DFT results

| Formula | System | Functional | Remark | Quadrupole coupling C_Q of ¹⁷O [MHz] | Field-gradient asymmetry η |
|---|---|---|---|---|---|
| amorphous InGaZnO4 | O atom (bonded to 1 In, 2 Ga and 1 Zn; to 1 In and 2 Ga without the defect; 3.91 Å from the defect) at an O vacancy holding one H (charge +1; as H on metal; the missing O was bonded to 1 Ga and 2 Zn; nearest metals Ga at 1.7 Å, Zn at 2.2 Å, Zn at 2.3 Å, Ga at 3.2 Å and Ga at 3.4 Å) | r2SCAN | such values missed their lab check; a learned potential made the glass | -3.22 | 0.25 |